DFT results

- LaSiBO5 [P3_1]: r2SCAN (remark: signs depend on the cell's orientation) d11 1.8 pC/N, d14 1.0 pC/N, d15 1.2 pC/N, d22 0.0 pC/N, d31 2.8 pC/N, d33 -3.6 pC/N
- Al2SnTe [I-42d]: r2SCAN+rVV10 and r2SCAN (remark: signs depend on the cell's orientation) d14 6.3 pC/N, d36 5.2 pC/N
- Mg3Fe3(PO4)4 [P1]: r2SCAN+U and HSE06 (remark: signs depend on the cell's orientation) d21 0.0 pC/N, d22 0.0 pC/N, d23 0.0 pC/N, d24 1.4 pC/N, d25 0.4 pC/N, d26 -0.6 pC/N
- BaSc2O(BO3)2 [R32]: r2SCAN (remark: signs depend on the cell's orientation) d11 4.9 pC/N, d14 -15.4 pC/N
- Gd5Y11O24 [P1]: r2SCAN and HSE06 (remark: signs depend on the cell's orientation) d31 0.0 pC/N, d32 0.0 pC/N, d33 0.0 pC/N, d34 -0.1 pC/N, d35 0.0 pC/N, d36 0.0 pC/N